Formula  Case  Functional  Remark  E_t − E_v (+2/0), 4H-SiC [eV]
C interstitial near the SiO2/4H-SiC(11-20) interface  in a-SiO2, 4.6 Å from interface 2, bonded to 1 O + 1 Si for q = +2 and 1 O + 2 Si for q = -2  HISS  one site in one model; includes a wider rearrangement of the stack; its rebonding leaves an atom further out short of a bond; not converged with the cell's size; the same calculation in HSE06 missed its lab check  1.29